[r2SCAN+rVV10 shifted to the HSE06 gap] C₁₄H₄N₂O₈Pb₂ [C2/c]: refractive index at 589 nm (at 20° from a) = 1.79, refractive index at 589 nm (along b) = 2.00, refractive index at 589 nm (at 35° from c) = 2.15
[r2SCAN+rVV10 shifted to the HSE06 gap] MgGa2Br2Cl6 [P-3]: onset of direct absorption at 1 per μm = 4.89 eV, calculated onset above band gap = 0.30 eV, onset of direct absorption at 10 per μm = 6.08 eV, direct absorption at 589 nm = 0.00 per μm, efficiency of an ideal solar cell 0.5 μm thick by direct absorption = 0.0 %
[r2SCAN+U] Ba₂UNbO₆ [C2/m]: field gradient Vzz (Ba) = 2.15 ×10²¹ V/m², field gradient's asymmetry (Ba) = 0.82, quadrupole coupling size (Ba) = 12.2 MHz, highest NQR line (Ba) = 6.77 MHz, field gradient Vzz (Nb) = 1.99 ×10²¹ V/m², field gradient's asymmetry (Nb) = 0.20
[r2SCAN] Ti [Ibam]: shear modulus = 47.4 GPa, Young's modulus = 125 GPa, Poisson ratio = 0.31, density = 4.60 g/cm³, hydrostatic bulk modulus = 111 GPa, universal anisotropy index = 0.39; vs experiment: Ti (P63/mmc): shear modulus 45 GPa; Ti (hcp): Young's modulus 116 GPa (average); Ti (hcp, P63/mmc): Poisson's ratio 0.34; Ti (phase not stated): density 4510 kg/m³ (100 K); Ti (α (hcp), P63/mmc): bulk modulus 107.3 GPa (298 K, derived from measured elastic constants)
[r2SCAN+rVV10 shifted to the HSE06 gap] PbZnBr4 [I41/amd]: refractive index at long wavelengths = 2.07, electronic permittivity = 4.31, refractive index at 589 nm = 2.17, birefringence at long wavelengths = 0.013, birefringence at 589 nm = 0.003, Abbe number = 15
[r2SCAN] La₂InO₂ [I4/mmm]: electrons per atom (filled shells, In 5p) = 2.1, band centre from the valence band top (filled shells, In 5p) = -0.93 eV, electrons per atom (filled shells, O 2p) = 4.7, band centre from the valence band top (filled shells, O 2p) = -4.57 eV
[HSE06] SnGeSe₄ [P-42c]: calculated band gap = 1.31 eV
[r2SCAN+rVV10] KPbAsF6 [P3]: electron effective mass = 1.20 electron masses
[r2SCAN] PrPm₂N₃ [P-3m1] (remark: 4f levels left out): calculated least direct gap = 0.24 eV
[r2SCAN] La₃Rh₂Si₄ [C2/m]: elastic constant (C46) = 2.2 GPa
[r2SCAN] Ca₂Zn₄GeSi₃ [P-4m2]: reflectance (450 nm) = 56 %, reflectance (550 nm) = 49 %, reflectance (633 nm) = 46 %, reflectance (650 nm) = 46 %
[r2SCAN] In₄GeS₄ [Pa-3]: electrons per atom (filled shells, In 5s) = 1.0, band centre from the valence band top (filled shells, In 5s) = -5.13 eV, electrons per atom (filled shells, In 5p) = 1.5, electrons per atom (filled shells, Ge 4s) = 1.3, band centre from the valence band top (filled shells, Ge 4s) = -7.70 eV, electrons per atom (filled shells, Ge 4p) = 3.0